Relaxed structures from a DFT study of an interstitial O2 molecule in amorphous In-Ga-Zn oxide (In:Ga:Zn = 2:1:3)

They can include metastable forms and reference structures, such as a clean host or a free molecule. Learned potentials proposed many of the starting structures, and made any amorphous part.

A periodic cell (Ga12In24O92Zn36, net moment 2 μB), relaxed in r2SCAN:
164
Lattice="12.5641 0 0 0 12.5641 0 0 0 12.5641" pbc="T T T"
In 9.717 1.528 0.109
O 8.559 10.236 0.128
Zn 5.561 7.064 0.17
O 2.741 2.066 0.316
O 3.852 4.937 0.312
O 1.132 7.127 0.295
Zn 4.041 9.824 0.371
O 10.323 5.56 0.591
In 0.326 8.957 0.74
O 5.748 2.245 0.809
O 6.605 5.536 0.81
O 3.943 11.95 0.771
O 0.623 0.3 0.868
Ga 0.845 2.132 0.865
Zn 2.809 6.445 0.858
O 4.011 7.969 0.994
O 0.303 5.109 1.122
O 11.506 2.529 1.177
O 8.634 3.104 1.169
O 1.42 4.569 1.185
Zn 1.992 11.61 1.155
O 7.024 8.168 1.324
Ga 11.575 12.279 1.515
In 5.241 4.15 1.664
O 11.602 10.406 1.662
O 9.777 0.212 1.827
O 6.898 11.724 1.847
Zn 8.792 11.118 1.891
Zn 6.415 9.81 2.015
Zn 6.587 1.13 2.09
O 11.346 7.76 2.319
Ga 10.517 6.053 2.36
O 1.527 8.806 2.692
O 4.647 9.973 2.749
Zn 4.223 11.954 2.695
O 1.122 2.632 2.881
Zn 11.78 3.334 2.943
O 2.426 6.127 2.905
In 7.144 6.65 2.852
Ga 8.443 3.546 2.998
O 8.908 5.557 3.005
O 5.115 6.334 3.076
In 3.745 7.906 3.116
Ga 10.872 9.39 3.086
O 2.28 11.803 3.098
O 6.708 4.165 3.275
In 0.598 6.98 3.278
O 9.12 9.834 3.323
O 11.854 0.245 3.441
O 7.869 1.678 3.434
O 11.871 5.276 3.384
O 4.07 3.548 3.505
Zn 2.217 4.233 3.46
Zn 9.937 1.152 3.571
O 5.298 0.608 3.714
O 10.095 3.091 3.942
In 1.172 0.821 4.144
In 1.587 10.103 4.321
Zn 5.328 4.904 4.45
O 11.888 9.967 4.525
In 7.352 0.011 4.6
Ga 4.532 2.074 4.551
O 7.09 7.827 4.708
Zn 4.901 10.216 4.677
O 6.804 10.564 4.782
O 3.367 8.929 4.969
Ga 8.327 9.206 4.955
O 9.419 12.493 4.997
O 9.87 7.897 5.071
Zn 11.226 11.757 5.067
O 2.896 1.558 5.31
O 0.325 7.43 5.283
O 1.613 4.872 5.393
O 1.291 11.668 5.601
O 0.03 2.276 5.817
O 5.768 2.56 5.829
Zn 10.845 3.259 5.826
O 7.866 5.331 5.765
Zn 11.481 8.616 5.942
Ga 0.107 5.783 6.019
O 4.947 5.759 6.044
Ga 9.368 6.377 5.983
Zn 1.778 3.013 6.179
O 10.89 5.282 6.346
In 7.599 3.436 6.379
O 4.462 11.101 6.4
Zn 3.164 5.568 6.559
Zn 3.034 12.503 6.634
O 7.336 0.133 6.711
In 6.508 6.958 6.664
O 8.518 9.992 6.686
O 9.402 2.542 6.895
Zn 9.404 0.464 7.013
O 11.305 12.312 6.952
In 6.585 10.746 7.097
In 3.71 9.225 7.194
O 1.632 9.323 7.309
Zn 6.073 1.311 7.412
O 8.539 7.294 7.437
Zn 12.406 1.324 7.524
O 2.856 3.868 7.547
O 5.747 8.783 7.569
In 0.319 11.015 7.567
O 11.454 9.344 7.691
O 0.445 6.218 7.835
O 1.584 0.194 7.89
O 3.193 7.099 7.913
O 4.37 0.784 8.046
Ga 1.425 7.722 8.195
O 6.969 2.824 8.328
In 9.397 9.201 8.395
O 12.163 3.689 8.589
O 6.252 6.009 8.729
In 3.964 2.605 8.841
In 11.143 5.536 8.824
Zn 1.408 4.267 8.877
O 9.269 0.75 9.04
O 9.164 4.827 9.001
O 6.42 11.294 9.203
In 9.016 2.772 9.301
O 3.817 10.059 9.283
O 10.398 7.514 9.449
O 12.2 1.043 9.465
Zn 6.457 4.257 9.537
In 8.179 6.666 9.461
In 4.191 6.172 9.61
Zn 4.569 12.057 9.551
O 0.171 10.808 9.731
Zn 1.521 0.694 9.765
Zn 11.836 8.989 9.81
O 2.21 2.537 9.882
O 9.704 10.751 9.858
Zn 8.121 12.019 9.871
O 1.163 8.216 9.951
O 7.755 8.701 9.963
In 5.738 9.271 9.954
Zn 11.011 12.247 9.992
O 4.6 4.116 10.091
Zn 12.07 2.722 10.302
O 2.253 5.438 10.255
In 2.049 10.227 10.428
O 2.862 12.246 10.723
O 5.012 1.246 10.849
O 11.785 5.626 10.856
O 5.011 7.514 10.906
O 7.44 3.437 11.024
O 10.226 2.92 11.133
Zn 0.89 6.577 11.051
O 8.535 6.66 11.545
In 2.737 3.752 11.558
Zn 10.544 7 11.588
O 7.765 0.581 11.712
Ga 6.5 1.976 11.699
O 11.355 8.813 11.8
Zn 10.255 10.461 11.822
O 0.587 3.221 11.853
O 5.666 10.153 11.909
O 10.833 12.341 12.044
Ga 3.698 0.716 12.09
Zn 7.953 8.499 12.09
Zn 11.437 4.171 12.31
Zn 6.963 11.469 12.38
In 8.348 4.785 12.522
O 1.998 10.041 12.525

A periodic cell (Ga12In24O92Zn36, net moment 2 μB), relaxed in HSE06:
164
Lattice="12.5641 0 0 0 12.5641 0 0 0 12.5641" pbc="T T T"
In 9.719 1.523 0.104
O 8.569 10.229 0.129
Zn 5.564 7.09 0.184
O 2.729 2.05 0.298
O 1.153 7.149 0.28
O 3.805 4.902 0.351
Zn 4.033 9.834 0.353
O 10.302 5.556 0.587
In 0.336 8.954 0.728
O 5.762 2.248 0.817
O 6.578 5.535 0.809
O 3.935 11.951 0.765
O 0.608 0.3 0.863
Ga 0.832 2.125 0.851
Zn 2.829 6.474 0.86
O 4.025 7.995 1.017
O 0.3 5.156 1.091
Zn 1.986 11.62 1.143
O 11.503 2.537 1.163
O 8.639 3.106 1.156
O 1.355 4.59 1.206
O 7.03 8.165 1.332
Ga 11.574 12.273 1.521
In 5.237 4.139 1.657
O 11.617 10.4 1.659
O 9.784 0.208 1.818
O 6.903 11.709 1.844
Zn 8.798 11.11 1.892
Zn 6.402 9.802 2.026
Zn 6.581 1.113 2.097
O 11.342 7.755 2.329
Ga 10.508 6.05 2.353
O 1.515 8.807 2.699
Zn 4.216 11.951 2.689
O 4.649 9.98 2.776
O 1.125 2.634 2.873
Zn 11.777 3.331 2.936
O 2.408 6.139 2.903
In 7.138 6.658 2.859
Ga 8.434 3.542 2.984
O 8.89 5.563 2.978
O 5.116 6.368 3.096
In 3.73 7.915 3.123
Ga 10.883 9.391 3.08
O 2.273 11.809 3.089
O 6.702 4.165 3.257
In 0.587 6.989 3.293
O 9.136 9.834 3.333
O 11.86 0.251 3.439
O 7.864 1.667 3.433
O 11.873 5.279 3.35
O 4.077 3.552 3.514
Zn 2.227 4.242 3.484
Zn 9.925 1.15 3.565
O 5.294 0.604 3.715
O 10.086 3.092 3.926
In 1.178 0.821 4.126
In 1.59 10.115 4.305
Zn 5.329 4.918 4.439
O 11.893 9.965 4.519
In 7.355 0.017 4.615
Ga 4.543 2.075 4.551
O 7.101 7.825 4.715
Zn 4.917 10.199 4.697
O 6.817 10.572 4.794
O 3.355 8.935 4.967
Ga 8.337 9.202 4.963
O 9.418 12.497 4.997
O 9.866 7.896 5.095
Zn 11.231 11.761 5.06
O 2.899 1.561 5.295
O 0.319 7.419 5.287
O 1.615 4.876 5.407
O 1.288 11.668 5.582
O 0.023 2.282 5.825
O 5.794 2.55 5.818
Zn 10.833 3.268 5.818
O 7.875 5.326 5.772
Zn 11.486 8.62 5.939
Ga 0.112 5.784 6.038
Ga 9.369 6.377 5.998
O 4.969 5.743 6.058
Zn 1.775 3.011 6.17
O 10.895 5.286 6.342
In 7.597 3.449 6.396
O 4.464 11.092 6.415
Zn 3.185 5.559 6.579
Zn 3.038 12.504 6.621
O 7.328 0.117 6.713
In 6.512 6.958 6.668
O 8.509 9.971 6.703
O 9.391 2.549 6.883
O 11.311 12.288 6.949
Zn 9.407 0.472 7.006
In 6.589 10.735 7.101
In 3.71 9.229 7.202
O 1.643 9.32 7.319
Zn 6.083 1.316 7.411
O 8.53 7.283 7.446
Zn 12.413 1.29 7.506
O 5.737 8.779 7.548
O 2.848 3.857 7.55
In 0.323 11.001 7.564
O 11.454 9.34 7.695
O 0.44 6.232 7.843
O 1.589 0.171 7.877
O 3.199 7.091 7.929
O 4.378 0.806 8.053
Ga 1.437 7.721 8.202
O 6.979 2.831 8.328
In 9.401 9.193 8.398
O 12.172 3.72 8.609
O 6.258 6.01 8.747
In 3.945 2.608 8.844
In 11.144 5.539 8.846
Zn 1.416 4.286 8.884
O 9.263 0.763 9.031
O 9.173 4.826 9.016
O 6.422 11.283 9.195
In 9.016 2.776 9.304
O 3.821 10.042 9.292
O 12.21 1.042 9.449
O 10.391 7.512 9.443
Zn 6.452 4.249 9.545
In 8.181 6.664 9.463
Zn 4.579 12.058 9.545
In 4.201 6.172 9.622
Zn 1.528 0.68 9.746
O 0.194 10.809 9.718
Zn 11.842 8.994 9.81
O 9.709 10.748 9.845
O 2.208 2.532 9.89
O 1.165 8.221 9.947
Zn 8.128 12.02 9.859
O 7.747 8.693 9.955
In 5.739 9.268 9.958
Zn 11.003 12.266 9.989
O 4.591 4.114 10.077
Zn 12.096 2.716 10.295
O 2.271 5.438 10.268
In 2.053 10.223 10.419
O 2.872 12.238 10.712
O 5.021 1.242 10.866
O 11.783 5.636 10.864
O 5.012 7.513 10.907
O 7.437 3.442 11.038
Zn 0.898 6.58 11.048
O 10.232 2.878 11.111
O 8.524 6.656 11.542
In 2.732 3.743 11.557
Zn 10.538 7 11.589
O 7.764 0.579 11.712
Ga 6.507 1.974 11.709
O 11.36 8.815 11.799
Zn 10.255 10.464 11.812
O 0.593 3.239 11.864
O 5.67 10.147 11.903
O 10.825 12.345 12.036
Ga 3.695 0.711 12.078
Zn 7.953 8.502 12.088
Zn 11.383 4.149 12.279
Zn 6.971 11.46 12.389
In 8.322 4.8 12.541
O 1.992 10.05 12.51
